Simulation summary

* CaIn9 (P63mc): PBEsol calculated band gap 0.0 eV
* ordered Ga0.2Al0.8N (R3m, rhombohedral): HSE06 calculated band gap 3.9 eV
* B2AsP (I-42d): G0W0 with spin-orbit coupling calculated band gap 2.0 eV
* Al2Ge3P8Zn3 (P-4, tetragonal): HSE06 calculated band gap 1.9 eV